Computed values

Within HSE06, the (10-11) surface of TiAg2 [P6/mmm] (6.7 Å film) is found to have a density of states N(E) averaged over approximately E_F ± 0.2 eV of 0.668 states/eV per atom. Within r²SCAN+D3(BJ)-ATM, a (11-20)-oriented surface of Ag2GaInY4 [R-3m, no. 166] (7.7 Å thick film) is found to have a density of states N(E) averaged over approximately E_F ± 0.2 eV of 0.678 states/eV per atom. A (0 1 0)-oriented surface of Co3Ni2Ru2 [Cm, no. 8] (8.9 Å thick film) was studied in PBEsol (remark: doubtful), where its density of states N(E) averaged over approximately E_F ± 0.2 eV equals 1.620 states/eV per atom, its spin polarization around the Fermi energy equals -18.08 % and its highest spin moment of any atom equals 1.683 μB. RuFeAl2 [Fm-3m] was studied in PBEsol, where its density of states N(E) averaged over approximately E_F ± 0.2 eV equals 1.036 states/eV per atom, its mean magnitude of the group velocity on the Fermi surface equals 3.450 10⁵ m/s, its spin polarization around the Fermi energy equals -71.33 %, its Hill shear modulus equals 100.9 GPa, its Hill Young's modulus E_H equals 258.8 GPa and its C11 equals 291.2 GPa. Within PBEsol, the (100) surface of Pd2Au5Ag2 [C2/m] (8.5 Å film) is found to have a density of states N(E) averaged over approximately E_F ± 0.2 eV of 0.272 states/eV per atom. Within rev-vdW-DF2, a two-dimensional crystal of HfSeTa [P4/nmm, no. 129] (3-layer) is found to have a density of states N(E) averaged over approximately E_F ± 0.2 eV of 0.606 states/eV per atom. Within PBEsol, a (0 0 1)-oriented surface of Hf2N7Nb3Zr2 [C2/m, no. 12] (14.0 Å thick film) is found to have a density of states N(E) averaged over approximately E_F ± 0.2 eV of 0.401 states/eV per atom. Within PBEsol, a (1 0 0)-oriented surface of Mo4NbTi [Cmmm, no. 65] (8.9 Å thick film) is found to have a density of states N(E) averaged over approximately E_F ± 0.2 eV of 0.875 states/eV per atom.